Ti4TaW3C4 [Cm], +2% biaxial strain in the (001) plane
functional: PET-MAD-S 1.6 (machine-learned potential)
strain energy: 12.33 meV/atom
mean biaxial stress (tension positive): 7.590 GPa